sulfur dioxide (space group No. 41) (uniaxial strain ε = -2% along [010]) was studied in evGW0@r2SCAN, where its computed direct gap E_g,dir equals 8.155 eV.

Within r²SCAN, AuW3 (space group No. 223) (uniaxial strain ε = +0.8% along [111]) is found to have an energy difference ΔE with respect to the unstrained lattice of 0.221 meV atom⁻¹ and a uniaxial stress (tension positive) of 0.737 GPa.

TaW3 (space group No. 71) was studied in EV93, where its computed band gap E_g equals 0.00 eV.

Within GGA-PBEsol, CoCuPt4Ru2 (space group No. 123) (-0.5% biaxial strain parallel to (001)) is found to have a volume per atom of 13.6 A^3/atom.

CaCl4K2 (space group No. 139) was studied in LDA (remark: without LO-TO splitting), where its highest-frequency Γ mode without LO–TO splitting equals 344 cm⁻¹.

Within MVS, HgMnZn3Zr (space group No. 160) is found to have a DOS within ~0.2 eV of E_F of 0.542 states/eV per atom, a spin polarization P close to the Fermi level of -19.38 % and a largest atomic spin magnetic moment of 3.729 μ_B.

Within GGA-PBEsol, AlBPSb (space group No. 6) is found to have a volume per atom of 19.0 A^3/atom.

Au2Ga2Pd3 (space group No. 12) (uniaxial strain ε = -2% along [001]) was studied in r²SCAN, where its c equals 7.213 Å.

Within AM05, Si2W3Zr (space group No. 42) is found to have a DOS within ~0.2 eV of E_F of 0.775 states/eV per atom.

Within r2SCAN+D3(BJ), LiNaO4PTl (space group No. 82) is found to have a computed band gap E_g of 4.02 eV.

HgPb4SSe4 (space group No. 160) was studied in PET-MAD-S 1.6 (machine-learned potential), where its volume per atom equals 36.3 A^3/atom.

Within HSE, AlMo3Pt12 (space group No. 123) (remark: doubtful: it includes the strain energy of another functional's geometry) is found to have a heat of formation of -0.38 eV per atom.

Ca2AuO2Cl (space group R-3m) (+1% biaxial strain in the (0001) plane) was studied in GGA-PBEsol, where its energy difference ΔE with respect to the unstrained lattice equals 1.251 meV atom⁻¹ and its direction-averaged in-plane stress σ_ip (positive for tension) equals 1.235 GPa.

MoSe2 (space group P-6m2) (at 1.5 GPa) was studied in rev-vdW-DF2, where its E_onset (α = 10 μm⁻¹) equals 1.722 eV, its optical reflectivity at a wavelength of 589 nm equals 46.84 %, its optical constant n at 589 nm equals 4.913, its extinction coefficient at 589 nm equals 1.417, its optical constant n at 193 nm equals 1.136 and its extinction coefficient at 193 nm equals 1.956. Experimentally, MoSe2 (2H, P63/mmc) at ambient pressure has a refractive index of 4.93 (at 590 nm, Kramers-Kronig reflectivity).

Within r2SCAN0, ZnAl4As4Se (space group R3m) is found to have a computed band gap E_g of 3.07 eV.

Ti3TaC2N2 (space group R-3m) was studied in PET-OMAD-S (machine-learned potential), where its bulk modulus B_0 equals 262 GPa.

Within SevenNet-l3i5 (machine-learned potential), ordered Sc0.5In0.5N (space group No. 156) is found to have a bulk modulus B_0 of 100 GPa.

Ga3Ru7 (space group No. 12) was studied in r2SCAN+SOC (remark: doubtful: it includes the strain energy of another functional's geometry), where its heat of formation equals -0.02 eV per atom.

AsBiCdO5 (space group No. 2) (+3% biaxial strain parallel to (001)) was studied in GGA-PBEsol, where its CBM effective mass equals 1.15 m_0.

HfPb3S10V (space group No. 156) (using the HfVSn3S10 cell parameters) was studied in r2SCAN+D3(BJ), where its DOS within ~0.4 eV of E_F equals 0.235 states/eV per atom, its spin polarization P close to the Fermi level equals 69.22 % and its largest atomic spin magnetic moment equals 1.480 μ_B.

Within MACE-MPA-0 (machine-learned potential), As4In8N3Sb (space group No. 156) (remark: without LO-TO splitting) is found to have a highest-frequency Γ mode without LO–TO splitting of 509 cm⁻¹.

MnNiPt6 (space group No. 123) was studied in r²SCAN (remark: doubtful), where its M_orb for the most magnetic atomic species equals 0.028 μ_B.

Within r²SCAN, C4Hf5N2Ti (space group No. 12) is found to have a volume per atom of 11.8 A^3/atom.

Within MS-B86bl, NiSc3Zn2 (space group No. 164) is found to have a volume per atom of 17.8 A^3/atom.